DFT-r2SCAN run on Br4RbTl (space group I4_1/a) (remark: without LO-TO splitting) finished: highest phonon wavenumber at q = 0 (without LO–TO splitting) = 185 cm^-1